1. excess carbon atom in a-W2C, one supercell, lowest-energy site, neighbors W 2.07, W 2.14, W 2.14, W 2.15, W 2.20, W 2.21 Å, no zero-point energy: r2SCAN (remark: not checked against measurements; a learned potential made the glass) solution energy at the most stable site per atom, relative to diamond 0.20 eV
2. excess sulfur atom in a-Ti35Al15N50, in one cell, at the most stable site, with nearby atoms Al 2.33, Ti 2.46, Ti 2.50, Ti 2.55, Ti 2.57, Ti 2.69 Å away, without zero-point energy: PBEsol on rescaled r2SCAN geometries (remark: not checked against measurements; a most stable site has a host atom moved to another place, and a lower one may have been missed; a learned potential made the glass) solution energy Es per dissolved atom at the energetically preferred site, from S2 gas (spin S = 1) -2.34 eV